{"compound": "hydroxylated α-Al2O3(0001), with 15.3 bridging OH per nm²", "system": "O atom (in C4H10AlO4; bonded to C and O; accepting an H bond from O) of the adsorbed product of the step O-AlMe(OiPr)* + O3 → O-Al(OiPr)(OOOMe)* (earlier: AlMe2(OiPr) monomer binds at O-H and loses Me as CH4), coverage 0.73 per nm²", "method": "r2SCAN ΔSCF on r2SCAN+rVV10 geometries", "remark": "not checked against measurements; the product may have lower forms", "initial-state component of the O 1s binding-energy shift with respect to O bonded to one other O in the free O₃ molecule [eV]": -2.12}
{"compound": "α-cristobalite SiO2(101) with 4.9 single silanols per nm²", "system": "surface O atom (bonded to Si, and to Ge of the adsorbate; 0.1 Å above the adsorbate-free surface's top heavy atom) beside the adsorbed product of the step O-Ge(OEt)3* + Sb(SiMe3)3 → O-Ge(OEt)2(Sb(SiMe3)2)* + SiMe3(OEt) (earlier: Ge(OEt)4 binds at O-H and loses OEt as EtOH), coverage 0.61 per nm²", "method": "r2SCAN ΔSCF on r2SCAN+rVV10 geometries", "remark": "its lab check passed, but had no case like this; the product may have lower forms", "initial-state O 1s chemical shift referenced to the substrate signal [eV]": -0.05}